{"formula": "CdBiO2Br", "sg": "Cmcm, #63", "xc": "r2SCAN+D4", "ΔHf [eV/atom]": -1.26}
{"formula": "Ge3Br2Cl4", "sg": "P-1, #2", "xc": "HSE", "calculated band-gap energy [eV]": 3.36}
{"formula": "Cu2Pd3Li2", "sg": "P-3m1, #164", "xc": "r²SCAN", "density [g/cc]": 8.20, "energy relative to competing phases [meV/atom]": 52, "cohesive energy per atom [eV/atom]": 3.56, "total density of states (TDOS) at EF [per eV per atom]": 0.36}
{"formula": "CsGeBr2Cl", "sg": "Cmcm", "xc": "r2SCAN+rVV10", "density [g/cc]": 4.17, "energy relative to competing phases [meV/atom]": 76, "cohesive energy per atom [eV/atom]": 3.11}
{"formula": "ThBe2Te4", "sg": "Cccm, #66", "xc": "r²SCAN", "density [g/cc]": 6.57, "energy relative to competing phases [meV/atom]": 92, "cohesive energy per atom [eV/atom]": 4.01}
{"formula": "BiNbO4", "sg": "Pnna", "xc": "r2SCAN, of the electrons alone, at long wavelengths", "refractive index": 2.355, "refractive index anisotropy (Δn)": 0.082}
{"formula": "LiYSe2", "sg": "Cm", "case": "gap: HSE06, wavelength: 589, thickness: 500", "xc": "r2SCAN with independent particles and HSE06's gap", "spread of the absorption onset energy E_onset between polarisations [eV]": 0.38, "α(589 nm) [per μm]": 0.02, "maximum theoretical power conversion efficiency (PCE) of a solar absorber layer 500 nm thick [%]": 4.6, "high-frequency dielectric constant ε∞ in the independent-particle approximation": 6.04}
{"formula": "CdCa3Br8", "sg": "R-3m, #166", "xc": "r2SCAN+rVV10", "net spin moment [Bohr magnetons per atom]": 0.00}
{"formula": "CaNaBO3", "sg": "P63/mmc, #194", "xc": "r²SCAN", "calculated band-gap energy [eV]": 3.03}
{"formula": "zinc-blende GaN", "sg": "F-43m", "case": "temperature: 300, bands: hse06, carriers: electrons, doping: 19", "xc": "derived from HSE06 and from r2SCAN's bands fitted to HSE06's (with spin-orbit coupling)", "calculated band-gap energy (incl. SOC) [eV]": 3.00, "experiment": "band gap 3.3 eV (zincblende, 0 K, direct)"}
{"formula": "inverse spinel SnZn2O4", "sg": "Imma, #74", "xc": "HSE", "remark": "or more", "minimum vertical separation between the two lowest conduction bands near the CBM (HSE06) [eV]": 3.00}
{"formula": "GaMn3B", "sg": "Pm-3m, #221", "xc": "r²SCAN", "root-mean-square Fermi speed ⟨v_F²⟩^(1/2) [10⁵ m/s]": 5.22, "squared plasma energy (ħω_p)² of the majority spin channel less that of the minority channel [eV²]": 11.3}
{"formula": "ordered Ta0.5Nb0.5OCl2", "sg": "Cm, #8", "xc": "r2SCAN+rVV10", "ΔHf [eV/atom]": -2.15}
{"formula": "Hg4Te3Se", "sg": "P-43m", "case": "temperature: 300", "xc": "a constant relaxation time in r2SCAN with spin-orbit coupling", "Seebeck coefficient α (no doping, 300 K) [μV K⁻¹]": -44}
{"formula": "Cs2TlSbBr6", "sg": "Fm-3m", "case": "temperature: 300, doping: 18", "xc": "a relaxation time of 10 fs in r2SCAN with spin-orbit coupling", "maximum n-type power factor at room temperature (τ = 10 fs) [μW/(cm K²)]": 1.6, "power factor S²σ at optimal hole doping at room temperature for a relaxation time of 10 fs [μW/(cm K²)]": 1.4}
{"formula": "Hg2CuPdTm4", "sg": "P4/mmm, #123", "xc": "a learned potential, quasi-harmonic to first order, on a structure that the potential relaxed and DFT didn't", "mean linear thermal expansivity at room temperature calculated with a machine-learned force field (MLFF) [×10⁻⁶ K⁻¹]": 13.8, "mean linear thermal expansion coefficient from 300 to 1000 K predicted by a machine-learning potential [×10⁻⁶ K⁻¹]": 14.0, "Grüneisen γ (300 K, ML potential)": 1.82, "(∂P/∂T)_V at room temperature from a machine-learned interatomic potential [MPa/K]": 3.40, "lattice thermal expansion coefficient (1/a)(da/dT) at room temperature with an ML potential [×10⁻⁶ K⁻¹]": 13.7, "linear thermal expansion coefficient along the b axis at room temperature from a machine-learned potential [×10⁻⁶ K⁻¹]": 13.7}
{"formula": "Rh6MgSr4Sb6", "sg": "Im-3m, #229", "xc": "r²SCAN", "calculated band-gap energy [eV]": 0.00}
{"formula": "Zn3PF3", "sg": "I4mm, #107", "xc": "HSE", "calculated band-gap energy [eV]": 3.75}
{"formula": "ScHgCsI6", "sg": "P2/m, #10", "xc": "rev-vdW-DF2", "density [g/cc]": 4.80}
{"formula": "IrRhSr", "sg": "Imma, #74", "xc": "isotropic Eliashberg theory in PBEsol", "superconducting transition temperature from isotropic Eliashberg theory [K]": 12.1}
{"formula": "LuOI", "sg": "Pmmn, #59", "xc": "r2SCAN+D4", "lowest zone-center optical phonon frequency [cm⁻¹]": 23, "top of the phonon spectrum at Γ with the LO–TO correction applied [cm⁻¹]": 538}
{"formula": "LuCaC4", "sg": "I41/amd, #141", "xc": "r2SCAN, from the optical spectrum", "ħω_p (Drude) [eV]": 4.15}
{"formula": "Ga2HgSe4", "sg": "I-42m, #121", "xc": "r2SCAN+rVV10", "energy relative to competing phases [meV/atom]": 14}
{"formula": "TcP", "sg": "Pnma, #62", "xc": "r²SCAN", "ΔHf [eV/atom]": -0.63}